Simulation summary

Within hybrid DFT (HSE06), Al on Hf's site next to La on Hf's site in HfZrO4 (Pc) (an ordered alloy) (remark: the host may rearrange around Al_Hf–La_Hf(0)) is found to have a (0/2-) CTL above the VBM of 1.59 eV and a (0/2-) CTL below the CBM of 3.99 eV.

Be on the Sn site in Ag2BeSnSe4 (I-42m) (in the growth that favours it most) was studied in r2SCAN+rVV10 with HSE06 band edges (remark: further charges may be stable), where its formation energy at the VBM for charge state 0 equals 1.02 eV and its formation energy at the VBM for charge state -2 equals 2.05 eV.